Computed values

Calculations on La3Cu2In (P4/mmm) with DFT (r2SCAN) yield an average Bader volume per La atom of 24.9 Å^3, an average Bader volume per Cu atom of 24.8 Å^3 and an average Bader volume per In atom of 34.3 Å^3.
With DFT (r2SCAN), we obtain for ErHSe (P-6m2) an average Bader volume per Er atom of 14.2 Å^3, an average Bader volume per H atom of 7.2 Å^3 and an average Bader volume per Se atom of 26.5 Å^3.
With DFT (r2SCAN), we obtain for Cu2AgZn (Pmmn) an average Bader volume per Cu atom of 12.5 Å^3, an average Bader volume per Ag atom of 16.5 Å^3 and an average Bader volume per Zn atom of 12.3 Å^3.
Calculations on Li2SrNpBr8 (P-1) with r2SCAN+U yield an average Bader volume per Li atom of 4.0 Å^3, an average Bader volume per Sr atom of 20.2 Å^3, an average Bader volume per Np atom of 19.6 Å^3 and an average Bader volume per Br atom of 43.7 Å^3.
Calculations on VPd2Pt9 (P4/mmm) with DFT (r2SCAN) yield an average Bader volume per V atom of 8.9 Å^3, an average Bader volume per Pd atom of 13.6 Å^3 and an average Bader volume per Pt atom of 16.0 Å^3.
Calculations on ZnPt2O6 (P-31m) with DFT (r2SCAN) yield an average Bader volume per Zn atom of 9.1 Å^3, an average Bader volume per Pt atom of 11.8 Å^3 and an average Bader volume per O atom of 11.0 Å^3.
Calculations on YMnInS3 (Cmcm) with DFT (r2SCAN) yield an average Bader volume per Y atom of 14.4 Å^3, an average Bader volume per Mn atom of 12.7 Å^3, an average Bader volume per In atom of 29.4 Å^3 and an average Bader volume per S atom of 30.6 Å^3.
Calculations on Fe3CoP4 (Pm) with DFT (r2SCAN) yield an average Bader volume per Fe atom of 9.3 Å^3, an average Bader volume per Co atom of 9.4 Å^3 and an average Bader volume per P atom of 13.3 Å^3.
Calculations on β-chromic arsenate with r2SCAN+U yield an average Bader volume per Cr atom of 7.9 Å^3, an average Bader volume per As atom of 7.4 Å^3 and an average Bader volume per O atom of 13.0 Å^3.
With DFT (r2SCAN), we obtain for AgZn2WO6 (C2/m) an average Bader volume per Ag atom of 17.2 Å^3, an average Bader volume per Zn atom of 9.9 Å^3, an average Bader volume per W atom of 8.6 Å^3 and an average Bader volume per O atom of 12.6 Å^3.
With r2SCAN+U, we obtain for Cu5(SeO3)4Cl2 (P21/c) an average Bader volume per Cu atom of 10.9 Å^3, an average Bader volume per Se atom of 15.6 Å^3, an average Bader volume per Cl atom of 30.4 Å^3 and an average Bader volume per O atom of 13.9 Å^3.
Calculations on Rb3OF (C2/c) with r2SCAN+rVV10 yield an average Bader volume per Rb atom of 29.5 Å^3, an average Bader volume per O atom of 22.5 Å^3 and an average Bader volume per F atom of 18.8 Å^3.
With DFT (r2SCAN), we obtain for Ca2NiAu3Al4 (P-4m2) an average Bader volume per Ca atom of 14.0 Å^3, an average Bader volume per Ni atom of 21.4 Å^3, an average Bader volume per Au atom of 35.1 Å^3 and an average Bader volume per Al atom of 9.5 Å^3.
With DFT (r2SCAN), we obtain for CrN (chromium(III) nitride) (P-6m2) an average Bader volume per Cr atom of 7.8 Å^3 and an average Bader volume per N atom of 9.2 Å^3.
With r2SCAN+rVV10, we obtain for Ba2CuGa (R3m) an average Bader volume per Ba atom of 48.8 Å^3, an average Bader volume per Cu atom of 23.7 Å^3 and an average Bader volume per Ga atom of 30.1 Å^3.
With r2SCAN+U, we obtain for Sr2AgCuF8 (P-1) an average Bader volume per Ag atom of 16.5 Å^3, an average Bader volume per Sr atom of 16.4 Å^3, an average Bader volume per Cu atom of 11.3 Å^3 and an average Bader volume per F atom of 14.9 Å^3.